First-principles data

crystal, space group, functional, volume [Å³/atom]
Au₂Pd₃Ba, P6/mmm, DFT-r2SCAN, 20.5
PbSnCo, Ima2, DFT-r2SCAN, 19.3
AuNbTiTa, P4mm, SOGGA11, 17.7
PtSn₃S₄Se₂Te₂, P1, rVV10, 25.6